DFT results

Calculations on GeSiO4 [Cmmm] with DFT (LDA) yield a computed bandgap of 2.79 eV.